Simulation summary

ωB97M-V//PBE0-D3(BJ) predicts that the gas-phase reaction Al(N(CH3)2)2Br → Al(N(CH3)2)Br + N(CH3)2 (remark: not checked against measurements) has a reaction enthalpy at 298 K of 385.0 kJ/mol.